Calculations on an O atom (bonded to 4 Zn; 3.22 Å from the defect) at interstitial H (charge -1; as H on metal; nearest metals Zn at 1.7 Å, Zn at 1.7 Å, Zn at 2.6 Å, Zn at 2.7 Å and Zn at 2.9 Å) in amorphous indium-zinc oxide (1:2 In:Zn) with r2SCAN meta-GGA (remark: not checked against measurements; a learned potential made the glass; usually not the lowest form at this charge; includes a lasting rearrangement of the glass; without the cell's charged background, about 0.2 eV higher per unit of positive charge; with the core hole its sign may differ) yield an initial-state O 1s core-level binding energy shift relative to the O average in the defect-free film of 0.09 eV and an initial-state oxygen 1s core-electron binding energy minus that of the same atom without the defect of 0.11 eV.

Calculations on V_O near the Al2O3/GaAs(001) interface (Ga-terminated GaAs) (0.1 Å into the amorphous Al2O3 from interface 2, the lower cation-terminated (001) face of GaAs against Al2O3, at a site bonded to 1 Al + 2 Ga) with HISS (remark: one site in one model; a metastable level in HSE06; a lower structure may be missing; the same calculation in HSE06 missed its lab check) yield an energy of the +2/+1 transition level relative to the valence-band edge of GaAs of 0.71 eV.

Calculations on an O atom (in C5H7NiO2; bonded to C and Ni; one of 2 alike) of the adsorbed product of the step O-H* + Ni(acac)2 → O-Ni(acac)* + Hacac on α-cristobalite SiO2(101) surface with 4.9 single silanol groups per nm² (at a coverage of 0.61/nm²) with HSE06 ΔSCF on r²SCAN+rVV10 geometries (remark: its lab check passed, but had no case like this; the product may have lower forms) yield an O 1s core-level binding energy (CLBE, from the surface's pre-adsorption vacuum level, aligned to one measured peak) of 537.53 eV and an O 1s relative binding energy (substrate line set to zero) of -0.42 eV.

Calculations on layered hexagonal (held flat) GaN with Ca on 16.7% of the cation sites and Ti on 16.7% of the cation sites (clamped to the wurtzite phase's (0001) plane at 0% biaxial strain, one quasi-random Ga32Ca8Ti8N48 cell) with HSE06 on r²SCAN+rVV10 geometries (remark: not checked against measurements) yield a valence band offset (this phase's VBM minus the wurtzite film's, aligned on the anions) of 0.19 eV and a conduction-band minimum (CBM) position vs. that of the WZ film, with energies lined up at the anions of -0.13 eV.

With ωB97M-V//ωB97X-D3(BJ), we obtain for NbCl5·NC5H5 → NbCl5 + NC5H5 (gas phase) (py: pyridine) (remark: not checked against measurements) a D_0 of 1.15 eV.

With r²SCAN+rVV10, we obtain for the band of the symmetric C-H stretch of CH3 bonded to C (one mode per cell) at the reacting site before the step Et* + H* → C2H6 (earlier: C2H6 dissociates at a bond to H) on bare Ir(111) (1.0 nm² cell) (remark: not checked against measurements) an IR intensity per cell from the dynamic dipole normal to the surface of 0.2 km/mol.

Calculations on H transfer from adsorbed SiH3I to the Ni/Si-terminated NiSi(010) surface (unit cell with b < a < c) to give SiH2I* and H* with harmonic transition-state theory on optB88-vdW//rev-vdW-DF2 (remark: the same calculation in rev-vdW-DF2 missed its lab check on barriers; it probably has a faster way to split) yield a lg(k_fwd/s⁻¹) at 200 °C of 12.7, a lg(k_fwd/s⁻¹) at 300 °C of 12.8, a lg(k_fwd/s⁻¹) at 400 °C of 12.9, a log10(k_rev/s⁻¹) at 300 °C, per site at unit coverages of 7.2 and a log10 of the reaction probability per incident gas molecule at 300 °C of 0.0.

With r2SCAN meta-GGA, we obtain for substitutional Mg on the Si site (Mg_Si) in 4H-SiC (4H polytype, charge 0, C3v symmetry, atom: the defect's Mg, with 4 C as neighbours) a highest local vibrational mode (LVM) frequency with only this atom allowed to move of 371 cm^-1, a single-atom vibrational frequency along the axis of intermediate stiffness with all other atoms frozen of 333 cm^-1 and an Einstein wavenumber along the softest principal axis (all other atoms fixed) of 326 cm^-1.

Calculations on BH3* dissociation to BH2* and H* on the Mo(110) surface at a Cp precoverage of 2.3 nm⁻² (simulation cell of 1.75 nm² in the surface plane) with RPBE//rev-vdW-DF2 (remark: not checked against measurements) yield a ΔE_r (each adsorbed species calculated separately) of -0.05 eV.

Calculations on single Zr atom on suspended 1H-MoS2 monolayer with a 21.8° 5-7 tilt grain boundary having Mo-Mo bonds with HSE06+rVV10 on r²SCAN+rVV10 geometries (remark: not checked against measurements; assumes that the spin changes freely; leaving the opening costs more) yield a penetration barrier through the sheet from the landing site of 1.77 eV.

Calculations on Ru diffusion via vacancies in RhSi (Pnma) (replacing rhodium, paired with a rhodium vacancy, b the shortest and c the longest axis) with r2SCAN meta-GGA yield a Q_Bader(Ru), lowest-energy state of -0.80 e, a magnetic moment of the ruthenium atom in the minimum-energy configuration of 0 μB, a defect-induced volume change upon relaxation, lowest-energy state of -3.9 Å3, a shortest Ru-Si distance in the lowest-energy state of 2.40 angstrom and a shortest Ru-Rh distance in the lowest-energy state of 2.92 angstrom.

With DD-RSH-CAM, we obtain for substitutional Rh on the Si site (Rh_Si) in zircon-type HfSiO4 a minimum Rh–O interatomic distance in charge state -4 of 1.98 angstrom, a magnitude of the Rh displacement from its lattice site for defect charge -4 of 0.85 angstrom, a minimum Rh–O interatomic distance in charge state -5 of 1.97 angstrom and a magnitude of the Rh displacement from its lattice site for defect charge -5 of 0.90 angstrom.

Calculations on the O atom (of those within 4 Å) whose 1s level changes most at an O vacancy (charge +2) in amorphous gallium-zinc oxide (2:1 Ga:Zn) with r²SCAN with half a core hole (remark: such values missed their lab check; a learned potential made the glass; some sites include a lasting rearrangement of the glass) yield an O K-edge XANES onset energy shift with respect to the same atom in the defect-free host, 34-site average of 0.01 eV, an O K-edge absorption onset shift relative to the same atom without the defect, minimum over 34 sites of -1.29 eV, a ΔE_onset (O K-edge XAS, same atom with defect minus without, max over 34 sites) of 0.71 eV, a spread (1 s.d.) of the X-ray absorption onset shift at the oxygen K edge among 34 sites of 0.43 eV, an E_onset(defect) − E_onset(defect-free) for the O K edge of the same atom, averaged over the 14 sites bound to 2 Ga and 1 Zn of -0.03 eV and an E_onset(defect) − E_onset(defect-free) for the O K edge of the same atom, averaged over the 3 sites bound to 2 Ga and 2 Zn of 0.46 eV.

With r²SCAN+rVV10, we obtain for the reaction O-TiCl3* + H2O → O-TiCl2(OH)* + HCl (co-reactant's ligand exchange; following O-H* + TiCl4 → O-TiCl3* + HCl; the grafted Ti is bonded to two O of the surface) on hydroxylated monoclinic HfO2(-111) surface bearing 2.3 terminal OH and 2.3 bridging OH per nm² (periodic cell with a 1.31 nm² cross section) (remark: this method missed its lab check on barriers; a higher saddle may lie on the way; the barrier may be largely the molecule's release from another site; the products lie above the transition state; the saddle covers only part of the step) an energy barrier relative to the adsorbed reactants of 1.39 eV and an E(TS) − E(separated reactants) of -0.13 eV.

With r²SCAN+rVV10//rev-vdW-DF2, we obtain for an adsorbed H atom on Al/Ir-terminated IrAl(110) in the presence of preadsorbed Ir (15.6 atoms nm⁻²) (simulation cell of 1.02 nm² in the surface plane) (remark: the same calculation in rev-vdW-DF2 missed its lab check on clean surfaces) a formation energy relative to H2(g) of -0.78 eV and a ΔE_ads relative to the clean surface (positive = weaker adsorption) of -0.05 eV.

Calculations on diffusion of subsurface P toward the Si-terminated PtSi(011) surface (axes b < a < c, 1.3 P atoms/nm², from its most stable site up to 2.37 Å deep to that on the surface) with BEEF-vdW + harmonic transition-state theory on rescaled rev-vdW-DF2 geometries and vibrations (remark: not checked against measurements; metastable, as a structure with a displaced host atom lies over 1 eV lower; the saddle leads to a state with a displaced host atom) yield a log₁₀ k (T = 200 °C, k in s⁻¹) of 10.7, a log₁₀ k (T = 300 °C, k in s⁻¹) of 11.1 and a log₁₀ k (T = 400 °C, k in s⁻¹) of 11.3.